{"compound": "monoclinic hafnium dioxide", "system": "vacancy–scandium complex (Vac(O)–Sc(Hf)), charge 0, spin 1/2, on the O site with 3 Hf at a mean 2.08 Å, about C1 symmetry, nucleus: O with 2 Hf at 2.02 to 2.04 Å and 1 Sc at 2.12 Å, 3.65 Å from the atom with the most spin", "method": "PBEsol on HSE06 geometries", "isotropic ¹⁷O hyperfine coupling a [MHz]": -7.96, "axial ¹⁷O hyperfine coupling b (A∥ = a + 2b) [MHz]": -2.10, "quadrupole coupling eQVzz/h of ¹⁷O [MHz]": 0.77, "net spin on the atom (in its Voronoi cell) [electrons]": 0.034}
{"compound": "rock-salt magnesia", "system": "lithium–gallium complex (Li(Mg)–Ga(Mg)), charge +1, spin 1/2, about Cs symmetry, nucleus: O with 6 Mg at 2.07 to 2.13 Å, 2.94 Å from the atom with the most spin, mean of 2 alike", "method": "DFT-HSE06", "remark": "HSE06, which gave the structure, may spread the hole too far", "isotropic ¹⁷O hyperfine coupling a [MHz]": -1.48, "axial ¹⁷O hyperfine coupling b (A∥ = a + 2b) [MHz]": -4.99, "quadrupole coupling eQVzz/h of ¹⁷O [MHz]": -0.67, "field-gradient asymmetry η": 0.47, "net spin on the atom (in its Voronoi cell) [electrons]": 0.028, "net p spin on the atom (in its PAW sphere) [electrons]": 0.025}
{"compound": "ordered Hf0.5Zr0.5O2", "space_group": "Pc", "system": "vacancy–tungsten complex (Vac(Hf)–W(Hf)), polar orthorhombic phase, Hf and Zr in alternate (001) planes, charge -3, spin 1/2, about C1 symmetry, nucleus: O with 1 W at 2.07 Å, 2 Zr at 2.16 to 2.35 Å and 1 Hf at 2.29 Å, 2.07 Å from the atom with the most spin", "method": "DD-PBE0 on HSE06 geometries", "isotropic ¹⁷O hyperfine coupling a [MHz]": 1.05, "axial ¹⁷O hyperfine coupling b (A∥ = a + 2b) [MHz]": -4.83, "quadrupole coupling eQVzz/h of ¹⁷O [MHz]": -2.05, "net spin on the atom (in its Voronoi cell) [electrons]": 0.040}
{"compound": "alpha-Al2O3", "space_group": "R-3c", "system": "interstitial Co, charge +1, spin 1, about S6 symmetry, nucleus: O with 4 Al at 1.88 to 2.03 Å and 1 Co at 2.05 Å, 2.05 Å from the atom with the most spin, mean of 6 alike", "method": "PBEsol on HSE06 geometries", "isotropic ¹⁷O hyperfine coupling a [MHz]": -20.5, "axial ¹⁷O hyperfine coupling b (A∥ = a + 2b) [MHz]": -4.70, "quadrupole coupling eQVzz/h of ¹⁷O [MHz]": 1.68, "net spin on the atom (in its Voronoi cell) [electrons]": 0.042}
{"compound": "quartz (silicon dioxide)", "space_group": "P3221", "system": "cadmium incorporated on the silicon sublattice, charge -1, spin 1/2, about C1 symmetry, nucleus: O with 1 Si at 1.57 Å and 1 Cd at 2.05 Å, 2.97 Å from the atom with the most spin", "method": "PBEsol on HSE06 geometries", "isotropic ¹⁷O hyperfine coupling a [MHz]": -4.51, "axial ¹⁷O hyperfine coupling b (A∥ = a + 2b) [MHz]": -20.5, "net spin on the atom (in its Voronoi cell) [electrons]": 0.137}
{"compound": "monoclinic ZrO2", "space_group": "P21/c", "system": "N on O's site next to Y on Zr's site, charge +1, spin 1/2, on the O site with 3 Zr at a mean 2.09 Å, about C1 symmetry, nucleus: O with 3 Zr at 2.08 to 2.17 Å, 2.63 Å from the atom with the most spin", "method": "DFT-HSE06", "isotropic ¹⁷O hyperfine coupling a [MHz]": -4.96, "axial ¹⁷O hyperfine coupling b (A∥ = a + 2b) [MHz]": -4.77, "quadrupole coupling eQVzz/h of ¹⁷O [MHz]": 0.66, "field-gradient asymmetry η": 0.88, "net spin on the atom (in its Voronoi cell) [electrons]": 0.029, "net s spin on the atom (in its PAW sphere) [electrons]": 0.001}
{"compound": "β-Ga2O3", "space_group": "C2/m", "system": "In on Ga's site next to a vacancy of O, charge +1, spin 1/2, on the Ga site with 4 O at a mean 1.84 Å and the O site with 3 Ga at a mean 1.91 Å, about Cs symmetry, nucleus: O with 4 Ga at 1.92 to 2.08 Å, 3.99 Å from the atom with the most spin", "method": "r²SCAN on HSE06 geometries", "remark": "this charge is never the stable one; in a test radical the isotropic part was over 25% off the all-electron value", "isotropic ¹⁷O hyperfine coupling a [MHz]": -23.0, "axial ¹⁷O hyperfine coupling b (A∥ = a + 2b) [MHz]": -3.39}
{"compound": "zircon-type hafnium orthosilicate", "system": "iron incorporated on the hafnium sublattice, charge 0, spin 3, about C1 symmetry, nucleus: O with 1 Si at 1.63 Å, 1 Fe at 1.99 Å and 1 Hf at 2.23 Å, 1.99 Å from the atom with the most spin, mean of 2 alike", "method": "DFT-HSE06", "remark": "the ground state is unsure", "isotropic ¹⁷O hyperfine coupling a [MHz]": -12.4, "axial ¹⁷O hyperfine coupling b (A∥ = a + 2b) [MHz]": -1.83, "net spin on the atom (in its Voronoi cell) [electrons]": 0.090, "net s spin on the atom (in its PAW sphere) [electrons]": 0.009, "net p spin on the atom (in its PAW sphere) [electrons]": 0.071}
{"compound": "wurtzite ZnO", "space_group": "P63mc", "system": "Cu on Zn's site next to Na on Zn's site, charge 0, spin 1, about Cs symmetry, nucleus: O with 1 Cu at 1.89 Å and 3 Zn at 2.02 to 2.04 Å, 1.89 Å from the atom with the most spin, mean of 2 alike", "method": "DFT-HSE06", "isotropic ¹⁷O hyperfine coupling a [MHz]": -24.6, "axial ¹⁷O hyperfine coupling b (A∥ = a + 2b) [MHz]": -18.9, "quadrupole coupling eQVzz/h of ¹⁷O [MHz]": -4.61, "field-gradient asymmetry η": 0.12, "net spin on the atom (in its Voronoi cell) [electrons]": 0.245, "net s spin on the atom (in its PAW sphere) [electrons]": 0.008}
{"compound": "tetragonal strontium titanium oxide", "system": "chromium incorporated on the titanium sublattice, charge 0, spin 1, about C1 symmetry, nucleus: O with 1 Ti at 1.89 Å, 1 Cr at 1.97 Å and 2 Sr at 2.69 to 2.70 Å, 1.97 Å from the atom with the most spin", "method": "DD-PBE0 on HSE06 geometries", "remark": "some of the distortion may be the host's own", "isotropic ¹⁷O hyperfine coupling a [MHz]": 1.71, "axial ¹⁷O hyperfine coupling b (A∥ = a + 2b) [MHz]": 1.57, "quadrupole coupling eQVzz/h of ¹⁷O [MHz]": -2.63, "net spin on the atom (in its Voronoi cell) [electrons]": 0.027}
{"compound": "anatase titania", "system": "cobalt incorporated on the titanium sublattice, charge -1, spin 2, about Cs symmetry, nucleus: O with 2 Ti at 1.87 to 1.94 Å and 1 Co at 2.02 Å, 2.02 Å from the atom with the most spin", "method": "DFT-HSE06", "isotropic ¹⁷O hyperfine coupling a [MHz]": -16.4, "axial ¹⁷O hyperfine coupling b (A∥ = a + 2b) [MHz]": -3.10, "quadrupole coupling eQVzz/h of ¹⁷O [MHz]": -1.95, "field-gradient asymmetry η": 0.43, "net spin on the atom (in its Voronoi cell) [electrons]": 0.082, "net s spin on the atom (in its PAW sphere) [electrons]": 0.008}
{"compound": "rutile stannic oxide", "space_group": "P42/mnm", "system": "indium–indium complex (In(Sn)–In(Sn)), charge -1, spin 1/2, about Cs symmetry, nucleus: O with 1 Sn at 2.12 Å and 2 In at 2.21 to 2.25 Å, with the most spin", "method": "PBEsol on HSE06 geometries", "isotropic ¹⁷O hyperfine coupling a [MHz]": -17.4, "axial ¹⁷O hyperfine coupling b (A∥ = a + 2b) [MHz]": -68.1, "quadrupole coupling eQVzz/h of ¹⁷O [MHz]": -3.99, "net spin on the atom (in its Voronoi cell) [electrons]": 0.480}
{"compound": "cubic indium sesquioxide", "system": "magnesium–gallium complex (Mg(In)–Ga(In)), charge 0, spin 1/2, on the In site with 6 O at a mean 2.18 Å and the In site with 6 O at a mean 2.19 Å, about C1 symmetry, nucleus: O with 1 Mg at 2.09 Å and 3 In at 2.18 to 2.29 Å, 2.58 Å from the atom with the most spin", "method": "DFT-HSE06", "remark": "a lower, rearranged state exists", "isotropic ¹⁷O hyperfine coupling a [MHz]": -26.5, "axial ¹⁷O hyperfine coupling b (A∥ = a + 2b) [MHz]": -23.9, "quadrupole coupling eQVzz/h of ¹⁷O [MHz]": 1.66, "field-gradient asymmetry η": 0.74, "net spin on the atom (in its Voronoi cell) [electrons]": 0.142, "net s spin on the atom (in its PAW sphere) [electrons]": 0.004}
{"compound": "rutile germanium oxide", "system": "iron incorporated on the germanium sublattice, charge +1, spin 3/2, about D2h symmetry, nucleus: O with 3 Ge at 1.87 to 1.90 Å, 3.44 Å from the atom with the most spin, mean of 4 alike", "method": "PBEsol on HSE06 geometries", "remark": "not a gapped ground state in this method", "isotropic ¹⁷O hyperfine coupling a [MHz]": -1.73, "axial ¹⁷O hyperfine coupling b (A∥ = a + 2b) [MHz]": -0.40, "quadrupole coupling eQVzz/h of ¹⁷O [MHz]": 7.69, "net spin on the atom (in its Voronoi cell) [electrons]": 0.016}
{"compound": "cubic yttrium(III) oxide", "system": "vacancy–nitrogen complex (Vac(Y)–N(O)), charge +1, spin 1/2, on the Y site with 6 O at a mean 2.28 Å, about C1 symmetry, nucleus: O with 4 Y at 2.27 to 2.33 Å, 3.84 Å from the atom with the most spin, mean of 2 alike", "method": "DD-PBE0 on HSE06 geometries", "isotropic ¹⁷O hyperfine coupling a [MHz]": -1.72, "axial ¹⁷O hyperfine coupling b (A∥ = a + 2b) [MHz]": -1.04, "quadrupole coupling eQVzz/h of ¹⁷O [MHz]": -0.83, "net spin on the atom (in its Voronoi cell) [electrons]": 0.006}